trigonal AlGaInSb3 (space group P3m1, #156), neutral antimony vacancy (next to 1 Al and 3 In), 24-atom cell by HSE06 hybrid DFT (remark: doubtful) → total magnetic moment per cell 0.499 μ_B, largest single-site spin moment (m_max) 0.043 μ_B
Sn4S7Se (space group R3m), As substituting for S (site 2 of 3), 1 in 14 by PBE+D3 (remark: doubtful: the moment doesn't fit the electron count, so bands are partly filled on this k-mesh) → total magnetic moment per cell 0.775 μ_B, largest single-site spin moment (m_max) 0.143 μ_B